monoclinic (P21/c) Hf0.5Zr0.5O2 with Ga on 3.12% of the cation sites and Ta on 3.12% of the cation sites, stress-free, one quasi-random Hf15Zr15GaTaO64 cell by LDA (remark: not checked against measurements) => average ion-clamped dielectric constant ε∞ 5.17